Compound, Space group, Theory, Result
monoclinic La4IrNSe2, "P2/m, #10", r²SCAN+rVV10, Bader partial charge averaged over La sites 1.60 e; Bader partial charge averaged over Ir sites -1.86 e; Bader partial charge averaged over N sites -1.83 e; Bader partial charge averaged over Se sites -1.35 e
tetragonal CeLuCu2O2Te2, "P4mm, #99", DFT-r2SCAN, Bader partial charge averaged over Ce sites 1.96 e; Bader partial charge averaged over Lu sites 2.12 e; Bader partial charge averaged over Cu sites 0.24 e; Bader partial charge averaged over O sites -1.38 e; Bader partial charge averaged over Te sites -0.89 e
B2 LuRh, -, DFT-r2SCAN, Bader partial charge averaged over Lu sites 1.54 e; Bader partial charge averaged over Rh sites -1.54 e
monoclinic Cd3AsI3, "Pm, #6", r²SCAN+rVV10, Bader partial charge averaged over Cd sites 0.68 e; Bader partial charge averaged over As sites -0.71 e; Bader partial charge averaged over I sites -0.45 e
TaRuGa, P-62m, DFT-r2SCAN, Bader partial charge averaged over Ta sites 1.24 e; Bader partial charge averaged over Ru sites -1.24 e; Bader partial charge averaged over Ga sites 0.00 e
cubic NiSnS, "P213, #198", DFT-r2SCAN, Bader partial charge averaged over Ni sites 0.04 e; Bader partial charge averaged over Sn sites 0.82 e; Bader partial charge averaged over S sites -0.86 e
Sr2CaBiO6, R-3, DFT-r2SCAN, Bader partial charge averaged over Sr sites 1.64 e; Bader partial charge averaged over Ca sites 1.57 e; Bader partial charge averaged over Bi sites 2.61 e; Bader partial charge averaged over O sites -1.24 e
orthorhombic Ta2Al5Ge5, "Cmcm, #63", DFT-r2SCAN, Bader partial charge averaged over Ta sites 0.44 e; Bader partial charge averaged over Al sites 1.29 e; Bader partial charge averaged over Ge sites -1.47 e
NaBa3NpO6, R-3c, r²SCAN+U, Bader partial charge averaged over Na sites 0.86 e; Bader partial charge averaged over Ba sites 1.55 e; Bader partial charge averaged over Np sites 2.56 e; Bader partial charge averaged over O sites -1.34 e
tetragonal MnAu2Zn, "P4/mmm, #123", DFT-r2SCAN, Bader partial charge averaged over Mn sites 0.99 e; Bader partial charge averaged over Au sites -0.79 e; Bader partial charge averaged over Zn sites 0.58 e
tetragonal TiFe4Al3, "P4/mmm, #123", DFT-r2SCAN, Bader partial charge averaged over Ti sites 1.34 e; Bader partial charge averaged over Fe sites -1.56 e; Bader partial charge averaged over Al sites 1.64 e
rhombohedral BaPdSn2, "R-3m, #166", DFT-r2SCAN, Bader partial charge averaged over Ba sites 1.24 e; Bader partial charge averaged over Pd sites -0.83 e; Bader partial charge averaged over Sn sites -0.20 e
monoclinic Ba2AsSe5, "Cm, #8", r²SCAN+rVV10, Bader partial charge averaged over Ba sites 1.47 e; Bader partial charge averaged over As sites 0.41 e; Bader partial charge averaged over Se sites -0.67 e
tetragonal AgCu2TaS4, "I-42m, #121", DFT-r2SCAN, Bader partial charge averaged over Ag sites 0.47 e; Bader partial charge averaged over Cu sites 0.59 e; Bader partial charge averaged over Ta sites 2.03 e; Bader partial charge averaged over S sites -0.92 e
La2AgIn7, P4mm, DFT-r2SCAN, Bader partial charge averaged over La sites 1.46 e; Bader partial charge averaged over Ag sites -0.75 e; Bader partial charge averaged over In sites -0.31 e
tetragonal neodymium disulfide, "P4/nmm, #129", DFT-r2SCAN, Bader partial charge averaged over Nd sites 1.95 e; Bader partial charge averaged over S sites -0.98 e
orthorhombic Ce3Pb2Sn5, "Cmmm, #65", DFT-r2SCAN, Bader partial charge averaged over Ce sites 1.32 e; Bader partial charge averaged over Pb sites -0.39 e; Bader partial charge averaged over Sn sites -0.64 e
monoclinic K2Na2Eu4Nb2O13, "C2/c, #15", DFT-r2SCAN, Bader partial charge averaged over K sites 0.85 e; Bader partial charge averaged over Na sites 0.87 e; Bader partial charge averaged over Eu sites 2.07 e; Bader partial charge averaged over Nb sites 2.70 e; Bader partial charge averaged over O sites -1.32 e
hexagonal Sc4C2BiS, "P-6m2, #187", DFT-r2SCAN, Bader partial charge averaged over Sc sites 1.70 e; Bader partial charge averaged over C sites -2.23 e; Bader partial charge averaged over Bi sites -0.93 e; Bader partial charge averaged over S sites -1.41 e
hexagonal HfTiGe, "P-62m, #189", DFT-r2SCAN, Bader partial charge averaged over Hf sites 1.11 e; Bader partial charge averaged over Ti sites 0.98 e; Bader partial charge averaged over Ge sites -2.09 e
tetragonal Zr3Sb, "I-4, #82", DFT-r2SCAN, Bader partial charge averaged over Zr sites 0.65 e; Bader partial charge averaged over Sb sites -1.94 e
tetragonal Rb3RuOF5, "I4mm, #107", DFT-r2SCAN, Bader partial charge averaged over Rb sites 0.91 e; Bader partial charge averaged over Ru sites 1.99 e; Bader partial charge averaged over O sites -0.94 e; Bader partial charge averaged over F sites -0.75 e
monoclinic LiCrP2Se6, "C2, #5", r²SCAN+rVV10, Bader partial charge averaged over Li sites 0.89 e; Bader partial charge averaged over Cr sites 1.24 e; Bader partial charge averaged over P sites 0.40 e; Bader partial charge averaged over Se sites -0.49 e
trigonal Hf3ZrN2, "P-3m1, #164", DFT-r2SCAN, Bader partial charge averaged over Hf sites 1.02 e; Bader partial charge averaged over Zr sites 1.26 e; Bader partial charge averaged over N sites -1.96 e